First-principles data

Rb2InGaTe4 (space group I-42m) | r²SCAN+rVV10 | ρ 5.16 g/cm³ | energy relative to competing phases 4 meV per atom | crystal binding energy relative to isolated atoms 3.04 eV/atom
WSi12P6 (space group R-3) | r²SCAN | ρ 3.14 g/cm³ | energy relative to competing phases 297 meV per atom | crystal binding energy relative to isolated atoms 4.30 eV/atom | total density of states (TDOS) at EF 0.25 per eV per atom
RbZnIn2P3 (space group P42/mmc) | r²SCAN | ρ 4.31 g/cm³ | energy relative to competing phases 34 meV per atom | crystal binding energy relative to isolated atoms 2.87 eV/atom
W3MoC3 (space group P6_3mc) | r²SCAN | ρ 14.35 g/cm³ | energy relative to competing phases 86 meV per atom | crystal binding energy relative to isolated atoms 7.55 eV/atom | total density of states (TDOS) at EF 0.26 per eV per atom
Hg5Al2Te8 (space group I-4m2) | r²SCAN | ρ 6.77 g/cm³ | energy relative to competing phases 6 meV per atom | crystal binding energy relative to isolated atoms 2.17 eV/atom
GdB3O6 (space group Cc) | r²SCAN | ρ 3.41 g/cm³ | crystal binding energy relative to isolated atoms 6.81 eV/atom
Zn4H2SCl4 (space group Cmc2_1) | r²SCAN | ρ 2.80 g/cm³ | energy relative to competing phases 41 meV per atom | crystal binding energy relative to isolated atoms 2.59 eV/atom
Ba2PbTi4SnO12 (space group Pmm2) | r²SCAN | ρ 6.34 g/cm³ | energy relative to competing phases 54 meV per atom | crystal binding energy relative to isolated atoms 6.09 eV/atom